Calculations on the reaction Ru(EtCp)2 → C14H17Ru* + H* (by C-H scission; Ru(EtCp)2 = bis(ethylcyclopentadienyl)ruthenium) at a full inhibitor layer of butylsilane (bound by SiH3(nBu) → SiC4H11* + ½ H2; 6.1 per nm²), less one molecule per cell, on bare Cu(111) (1.48 nm² cell) with r2SCAN+rVV10 (remark: not checked against measurements; a product has no bond to the surface, and might desorb) yield a reaction energy (from the separated reactants to the adsorbed products) of 1.08 eV.
With transition-state theory on ωB97M-V//r2SCAN+rVV10, we obtain for the reaction O-H* + Mo(cht)(CO)3 → O-Mo(CO)3(cht·H)* (Mo(cht)(CO)3 = tricarbonyl(cycloheptatriene)molybdenum) on amorphous HfO2 surface bearing 6.7 OH groups per nm² (1.19 nm² cell, gas at 10 Pa) (remark: r2SCAN+rVV10 missed its lab check on sticking probabilities; a higher saddle may lie on the way; a lower path may exist; one patch of a glass that a learned potential made; with estimated vibrations) a log10 of the rate constant of the reaction from the adsorbed state in s⁻¹ (250 °C) of -6.3.
Calculations on H2 adsorbed on methylated amorphous SiO2 (a model of SiOCH), with 2.8 Si-CH3 and 1.4 OH per nm², carrying the product of O-H* + Mo(PhEt)2 → O-Mo(PhEt)(PhEt·H)* (1.45 nm² cell, gas at 10 Pa) with transition-state theory on r2SCAN+rVV10 (remark: not checked against measurements; one patch of a glass that a learned potential made; the precursor's own reaction is doubtful; the slab may have a lower form) yield a log10 of the equilibrium fractional coverage by the intact molecule, ignoring reactions (250 °C) of -7.8.
Calculations on the reaction [C3H4F3S]* + Hf(NMe2)4 → NMe2* + [C3H4F3S]Hf(NMe2)3 (Hf(NMe2)4 = tetrakis(dimethylamido)hafnium) at a full inhibitor layer of CF3C2H4SH (bound by CF3C2H4SH → C3H4SF3* + ½ H2; 5.7 per nm²), less one molecule per cell, on bare Ru(0001) (1.57 nm² cell, gas at 10 Pa) with transition-state theory on rev-vdW-DF2//r2SCAN+rVV10 (remark: not checked against measurements; a surface atom is drawn up, over an unknown barrier; from a constrained structure, not a true saddle; the final products' energy is unknown; the reference layer relaxed to a lower form; with estimated vibrations) yield a log10 of the net rate per site in s⁻¹, ignoring competing reactions (150 °C) of -70.1, a log10 of the net rate per site in s⁻¹, ignoring competing reactions (250 °C) of -58.0 and a log10 of the net rate per site in s⁻¹, ignoring competing reactions (350 °C) of -49.7.